triclinic W$_2$Te$_5$Se in P1 was studied in DFT-HSE06 (remark: doubtful: it includes the strain energy of another functional's geometry), where its enthalpy of mixing ΔH$_{mix}$ from the Cmcm end members WTe$_3$ and WSe$_3$ equals 15.09 meV atom⁻¹.